First-principles data

(010)-oriented Cd2ZnS2Se surface (No. 44), 6.2 Å thin film
functional: PW91
remark: doubtful: it includes the strain energy of another functional's geometry
surface energy: 0.5 J/m²

(11-20)-oriented GaBSb2 surface (No. 160), 4.1 Å thin film
functional: MACE-MPA-0 (machine-learned potential)
surface energy: 0.4 J/m²

MgO (Fm-3m), (110) surface, 9.0 Å film
functional: DFT (LDA)
remark: doubtful: it includes the strain energy of another functional's geometry
surface energy: 2.5 J/m²
lab value: MgO (Fm-3m): mean surface energy 1 J/m² (298 K, in vacuum)

(11-20)-oriented Ba2N surface (No. 166), 7.9 Å thin film
functional: DFT (LDA)
surface energy: 0.6 J/m²

(11-20)-oriented InGa2Sb2Bi surface (No. 156), 8.9 Å thin film
functional: DFT-PBE
remark: doubtful: it includes the strain energy of another functional's geometry
surface energy: 0.4 J/m²

(10-10)-oriented wurtzite InSb surface (No. 186), 12.2 Å thin film
functional: SevenNet-l3i5 (machine-learned potential)
surface energy: 0.3 J/m²

BaCaZr2O6 (Imm2), (100) surface, 8.9 Å film
functional: MACE-MPA-0 (machine-learned potential)
surface energy: 1.0 J/m²

(001)-oriented TiAl2 surface (No. 141), 12.1 Å thin film
functional: DFT-PBEsol
surface energy: 1.8 J/m²